Simulation summary

When KNaCdSe2 in I-4m2 is calculated with DFT-PBEsol, the harmonic mean of the directional hole effective masses is 0.359 mₑ, the Voigt–Reuss–Hill shear modulus is 5.32 GPa, the E_VRH is 14.75 GPa, the c11 is 49.84 GPa and the c12 is 10.64 GPa.
When WPt2Cu in P4/mmm (biaxially strained by +0.75% in the (100) plane) is calculated with TM, the DOS within ~0.2 eV of EF is 0.467 states/eV per atom, the Fermi velocity averaged over the Fermi surface is 5.519 10⁵ m/s, the ΔE vs. the undeformed cell is 1.678 meV per atom and the mean biaxial stress (tension positive) is 3.399 GPa.
When Ga2AsPS6Se2 in P1 is calculated with r2SCAN+D3(BJ), the relative permittivity εr (electronic contribution, averaged over directions) is 5.619 and the directionally averaged long-wavelength refractive index is 2.370.
We ran Stillinger-Weber (force field) on CdZn4Te5 in R3m (remark: without LO-TO splitting) and found that its ω_max(Γ) is 275 1/cm.
When Ta5ZrC3 in P3m1 is calculated with MACE-MPA-0 (machine-learned potential), the formation energy is -0.6 eV per atom.
We ran r2SCAN+rVV10 on CaFe2I6 in C2/m (remark: without LO-TO splitting) and found that its ω_max(Γ) is 219 1/cm.
When CsClF6 in R-3m is calculated with DFT-PBEsol (remark: without LO-TO splitting), the ω_max(Γ) is 604 1/cm.
We ran rVV10 on Sn2TiSiO6 in R3 (remark: doubtful) and found that its me* is 1.31 mₑ.
We ran PET-OMat-S (machine-learned potential) on SrCaCu2As2 in P-3m1 and found that its c44 is 35.29 GPa, its Poisson's ratio (Voigt–Reuss–Hill average) is 0.219, its longitudinal acoustic velocity (polycrystalline average) is 4.742 km s⁻¹, its polycrystalline shear wave velocity is 2.843 km s⁻¹ and its Debye characteristic temperature from elastic data is 337.3 K.
We ran DFT-PBEsol on Ta6GeSi2 in P-62m and found that its average volume per atom is 16 Å³ per atom.
When Sn2GeSi5 in P3m1 is calculated with DFT (LDA), the DOS within ~0.2 eV of EF is 0.102 states/eV per atom.
We ran HISS on ZnAl2Se4 in I-42m (biaxially strained by -1% in the (110) plane) (remark: without LO-TO splitting) and found that its ω_max(Γ) is 425 1/cm.
We ran DD-RSH-CAM on Ba3As2O8 in R-3m (with the lattice vectors of Ba3Ta2O8) and found that its calculated minimum direct band gap is 8.071 eV.
When Ca2MgB2O6 in C2/m is calculated with DFT-PBEsol (remark: doubtful), the harmonic mean of the directional hole effective masses is 1.457 mₑ.
When PtAl3 in P63/mmc is calculated with r2SCAN+rVV10, the formation energy is -0.5 eV per atom.
When H4SnNI3 in R3 (with the lattice vectors of H4SnNBr3) is calculated with DFT-r2SCAN (remark: without LO-TO splitting), the ω_max(Γ) is 3390 1/cm.
When W3Al in Pm-3n is calculated with DFT-r2SCAN, the average volume per atom is 15 Å³ per atom.
We ran N12 on In6NP2As3 in P3m1 (+1% biaxial strain in the (0001) plane) and found that its average volume per atom is 25 Å³ per atom.
We ran HISS on BaInZnGa2 in F222 and found that its DOS within ~0.4 eV of EF is 0.250 states/eV per atom and its maximum zone-centre vibrational frequency of the computational cell is 208.7 1/cm.
We ran DFT-HSE06 on Sc4Au3Tl in R-3m (at 3 GPa) and found that its DOS within ~0.2 eV of EF is 0.499 states/eV per atom.
When ZnMg3S3Se in R3m is calculated with DFT-PBEsol, the calculated minimum direct band gap is 2.096 eV.
We ran PET-OMAD-S (machine-learned potential) on Al3BP4 in P-4m2 and found that its average volume per atom is 18 Å³ per atom.
When Sr2CuO2F2 in I4/mmm is calculated with MACE-MPA-0 (machine-learned potential), the lowest q = 0 optical phonon frequency ν_opt (minus sign if imaginary) is 112.1 1/cm.
We ran DFT-PBEsol on MnNbAl in P63/mmc (with the lattice vectors of TiNbAl) and found that its electron spin polarization in an energy window around EF is -11.43 % and its largest atomic spin magnetic moment is 2.888 μB.